We ran r2SCAN+rVV10 on Mn2Sc2S5 (manganese scandium sulfide) [C2/m, monoclinic] and found that its theoretical density is 3.42 g/cm3 and its atomisation energy per atom is 5.12 eV per atom.